Simulation summary

PBE0-D3(BJ)//ωB97X-D3(BJ) gives the gas-phase ion-pair formation e⁻ + PH2(OSiMe3) → PH(OSiMe3)⁺ + H⁻ + e⁻ (remark: not checked against measurements) a 0 K thermochemical threshold energy of 10.05 eV.

ωB97M-V//ωB97X-D3(BJ) gives the gas-phase dissociative electron attachment e⁻ + SiMe3(iPr) → SiMe3⁻ + iPr (remark: not checked against measurements) a 0 K thermochemical threshold energy of 2.76 eV.

B2GP-PLYP-D3(BJ)//ωB97X-D3(BJ) gives the gas-phase dissociative ionization e⁻ + (SiF3)2O → SiF3O + SiF3⁺ + 2 e⁻ (parent molecule: hexafluorodisiloxane) (remark: not checked against measurements) a 0 K thermochemical threshold energy of 15.54 eV.

ωB97M-V//ωB97X-D3(BJ) predicts that the gas-phase dissociative ionization e⁻ + ReCl5 → ReCl4⁺ + Cl + 2 e⁻ (remark: not checked against measurements) has a 0 K thermochemical threshold energy of 10.92 eV.

PBE0-D3(BJ)//ωB97X-D3(BJ) predicts that the gas-phase dissociative ionization e⁻ + NbF5(CO) → NbF5 + CO⁺ + 2 e⁻ (remark: not checked against measurements) has a 0 K thermochemical threshold energy of 14.29 eV.

ωB97M-V//ωB97X-D3(BJ) gives the process NiHBr(g) + e⁻ → NiH(g) + Br⁺(g) + 2e⁻ (remark: not checked against measurements) a 0 K thermochemical threshold energy of 14.46 eV.

PBE0-D3(BJ)//ωB97X-D3(BJ) predicts that the gas-phase dissociative ionization e⁻ + Co(allyl)(CO)2 → Co(allyl)(CO) + CO⁺ + 2 e⁻ (remark: not checked against measurements; the double hybrid and the other functionals disagree) has a 0 K thermochemical threshold energy of 15.55 eV.

B2GP-PLYP-D3(BJ)//ωB97X-D3(BJ) predicts that the electron-attachment-induced fragmentation of vapor-phase BFCl2 into BFCl⁻ and neutral Cl (remark: not checked against measurements) has a 0 K thermochemical threshold energy of 3.83 eV.